DFT results

chromium tungsten oxide (CrWO4) (space group #65) was studied in r2SCAN+U, where its net moment equals 0.7 μB per atom. rubidium uranium osmium oxide (RbUOsO6) (space group #74) was studied in r2SCAN meta-GGA, where its hole mass (along a) equals 0.38 m_e, its hole mass (along c) equals 5.4 m_e and its hole mass (along b) equals 9.6 m_e.